Computed values

Ga3PtPd2Zr3Li3 (space group #44) | optB88-vdW (remark: doubtful: it includes the strain energy of another functional's geometry) | formation energy -0.68 eV per atom
AuYSe2 (space group #12) | PET-OMAD-S (machine-learned potential) | formation energy -1.06 eV per atom
LuLiC2O6 (space group #148) | r²SCAN+D4 | formation energy -2.33 eV per atom
ZrCaB4 (space group #191) | PET-OMat-S (machine-learned potential) | formation energy -0.59 eV per atom
ordered Sn0.6Si0.3Ge0.1 (space group #160) | r²SCAN | formation energy 0.12 eV per atom
NaAgFeBr4 (space group P2/m) | SevenNet-0 (machine-learned potential) | formation energy -0.80 eV per atom
Al2SrS2Se2 (space group #66) | GGA-PBEsol | formation energy -1.37 eV per atom
ordered LiGaSe0.5Te1.5 (space group #5) | LDA | formation energy -0.66 eV per atom
Ga2S2Se (space group #44) | r²SCAN | formation energy -0.77 eV per atom
VScO4 (space group #63) | HSE | formation energy -3.03 eV per atom
ordered Sn0.5Ge0.5Se0.75Te0.25 (space group #6) | r²SCAN (remark: doubtful: it includes the strain energy of another functional's geometry) | formation energy -0.24 eV per atom
Ga2AuAgSe4 (space group #82) | GGA-PBEsol | formation energy -0.35 eV per atom